1. monoclinic HfO2, barium dopant on a hafnium site complexed with a missing oxygen atom (Ba_Hf–V_O), charge +1, spin 1/2, on the O site with 3 Hf at a mean 2.08 Å, about C1 symmetry, nucleus: Hf with 7 O at 2.05 to 2.26 Å, 2.25 Å from the atom with the most spin: HSE06 (remark: this charge is never the stable one; the isotropic part lacks core polarization) smallest-magnitude principal value of the ¹⁷⁷Hf hyperfine tensor -10.9 MHz, principal component of A(¹⁷⁷Hf) with the second-largest magnitude -11.6 MHz, ¹⁷⁷Hf principal hyperfine coupling constant (largest in magnitude) -12.2 MHz